monoclinic Pd5Cu3 in C2/m / DFT-PBEsol / volume: 13.7 A^3/atom